Simulation summary

Compound, Space group, Case, Theory, Remark, Result
In4GaAs4Sb, "Cm, no. 8", -, r2SCAN, -, formation energy -0.35 eV/atom
Pt8CuAg, "P4/m, no. 83", -, optB86b-vdW, -, theoretical band gap 0.00 eV
ScHfZr2(0 0 1), "Pnma, no. 62", 12.8 Å thick, HSE06, doubtful: it includes the strain energy of another functional's geometry, surface energy 1.86 J/m2
YIr4B4, "P42/n, no. 86", "O_B, 1 of 16 replaced", r2SCAN, -, lattice constant c 3.974 Å; mean distance from the doped site to its nearest neighbour 2.065 Å; change in volume per atom -0.089 %
Hf3Ge3N8, "C2, no. 5", "Si_Ge (site 1 of 2), 1 of 6 replaced", DD-RSH-CAM, -, theoretical widest gap near the Fermi level 3.276 eV; theoretical gap between filled and empty levels 3.276 eV
CaFe2Si2(1 0 1), "I4/mmm, no. 139", 10.8 Å thick, PBEsol, -, magnetic moment 0.33 μB/atom
MgHg3Zn2Te6, "P3m1, no. 156", -, HSE03, -, theoretical widest gap near the Fermi level 0.508 eV; theoretical gap between filled and empty levels 0.508 eV
K2FeO6I, Fm-3m, "neutral I vacancy, 40-atom cell", PBEsol, "not the ground state; doubtful: the moment doesn't fit the electron count, so bands are partly filled on this k-mesh", net spin moment of the cell 13.26 μB; largest spin moment on one atom 3.659 μB
CoCuSn6, R-3, "(10-10) surface, 7.0 Å film", HSE06, -, density of states within about 0.2 eV of the Fermi level 0.342 states/eV per atom
α-MoB2, "P6/mmm, no. 191", "Va_B×, supercell of 24 atoms, under molybdenum-rich conditions", PET-OMAD-S (machine-learned potential), -, formation energy -0.91 eV
Ca2Zn4InGa3, "C222, no. 21", "Sn_Zn (site 1 of 3), 1 of 12 replaced", r2SCAN, -, substitution energy 0.10 eV
HfGe2BiO8, I-4m2, "(100) surface, 3.4 Å film", mBEEF, -, density of states within about 0.2 eV of the Fermi level 0.138 states/eV per atom
TaNi5, "Cmmm, no. 65", "Ti_Ta, 1 of 6 replaced", HSE06, -, density of states within about 0.4 eV of the Fermi level 0.481 states/eV per atom
Cs2SnCl2At2(1 0 0), "I4/mmm, no. 139", 11.1 Å thick, HSE06, -, theoretical band gap 2.68 eV
Ba2CoN2(0 1 0), "C2/m, no. 12", 5.6 Å thick, vdW-DF-cx, doubtful: it includes the strain energy of another functional's geometry, surface energy 0.84 J/m2
YCuIn, "P-62m, no. 189", -, LDA, doubtful, density of states within about 0.2 eV of the Fermi level 0.463 states/eV per atom
RbNa2Au3Bi2, "R-3m, no. 166", "Cs_Rb, 1 of 4 replaced", r2SCAN, doubtful, substitution energy -0.01 eV
Ti7Co3, P63mc, "neutral H interstitial, 40-atom cell", r2SCAN, -, density of states within about 0.4 eV of the Fermi level 1.128 states/eV per atom
PbI2, "P3m1, no. 156", "two-dimensional structure, 2-layer-thick film", HSE06+BSE, -, binding energy of the lowest direct exciton 0.469 eV
WTi2VC4, C2/m, "(010) surface, 4.5 Å film", PBEsol, -, surface energy 3.65 J/m2
Mg3Ir2Ag(1 1 0), "P4/mmm, no. 123", 6.7 Å thick, MS-PBEl, -, work function 4.31 eV
Ti2Sn3SSe9, Cm, -, HSE03, -, theoretical band gap 0.00 eV
Mg6YAg4, "P-6m2, no. 187", "Li_Mg (13-fold site), 1 of 18 replaced", r2SCAN, -, density of states within about 0.4 eV of the Fermi level 0.400 states/eV per atom
InGaAl3N5, "Imm2, no. 44", "Va_Al× (site 2 of 3), 50-atom supercell", HSE06, -, theoretical widest gap near the Fermi level 1.223 eV; theoretical gap between filled and empty levels 1.223 eV; net spin moment of the cell 3 μB; largest spin moment on one atom 0.564 μB
Sc10Sn3Sb3, "P-62m, no. 189", "Sc_Sn×, relative to the pure elements, supercell of 32 atoms", r2SCAN-L, doubtful: it includes the strain energy of another functional's geometry, formation energy 2.94 eV
TiRh2Al(1 0 0), "I4/mmm, no. 139", 6.2 Å thick, HISS, -, density of states within about 0.2 eV of the Fermi level 0.654 states/eV per atom
Sc3ZnAl3Ge2, "P31m, no. 157", "Al_i×, relative to the pure elements, supercell of 27 atoms", PET-OMAD-S (machine-learned potential), -, formation energy 3.63 eV
Cd4Se3Te, R3m, "(11-20) surface, 10.9 Å film", HSE06, -, surface energy 0.27 J/m2
wurtzite BeSe, -, -, MS2, -, onset of strong absorption (10 per μm) 5.208 eV; reflectance at 589 nm 18.11 %; refractive index at 589 nm 2.482; extinction coefficient at 589 nm 0.000; refractive index at 193 nm 4.118; extinction coefficient at 193 nm 2.637
NaCu3V4O12, "Im-3, no. 204", -, HSE06, -, density of states within about 0.4 eV of the Fermi level 0.201 states/eV per atom
RbLiTe, P4/nmm, "Ba substituting for Rb, 1 in 16", r2SCAN+D3(BJ), -, substitution energy 0.66 eV
MgY2N, P63/mmc, "neutral Mg vacancy, 32-atom cell", HSE06, -, density of states within about 0.4 eV of the Fermi level 0.705 states/eV per atom